## Ag₂GaBS₄ (#82)
vdW-DF-cx results
hole effective mass (harmonic mean over directions): 0.816 m_e

## CdPb3S3Se (R3m), on the lattice of CdHg3S3Se
DFT-r2SCAN results
remark: doubtful: a control may not isolate what it is meant to, or may not be quite as described
computed VBM–CBM gap: 0.46 eV